Simulation summary

GGA-PBEsol run on Al4PtGe (101) in P4/mmm, 13.8-Å-thick slab finished: calculated electronic band gap = 0.0 eV
PET-MAD-S 1.6 (machine-learned potential) run on In6Ag3Sr2 in P-62m finished: bulk modulus B_0 = 50 GPa
PET-OMAD-S (machine-learned potential) run on Au8ScHf5 in Amm2 finished: G_VRH = 56.90 GPa, VRH Young's modulus = 150.7 GPa, highest Γ-point phonon frequency of the simulation cell = 233.8 cm-1, alloy formation enthalpy from the I4/mmm parent compounds Sc3Au4 and Hf3Au4 = 19.23 meV atom⁻¹, Voigt-Reuss-Hill Poisson ratio ν_VRH = 0.325, longitudinal wave speed c_L in a polycrystal = 3.683 km s⁻¹
GGA-PBEsol run on Sr2NiO3Cl in P4/nmm, (100) surface, 7.6 Å film finished: total magnetic moment per atom = 0.2 μB per atom
HISS+SOC run on Sc2Zr2N3 in C2/m, (001) surface, 16.3 Å film finished: work function Φ = 3.5 eV
HISS+SOC run on TlCO2H (001) in Pnna, 11.7-Å-thick slab finished: EA = 3.0 eV
GGA-PBEsol run on chalcopyrite CuBSe2 in I-42d finished: calculated widest band gap in the vicinity of the Fermi level = 1.351 eV, calculated occupied-unoccupied gap = 1.351 eV
rVV10 run on ordered W0.6Mo0.4SSe in Cm finished: enthalpy of formation = -0.7 eV/atom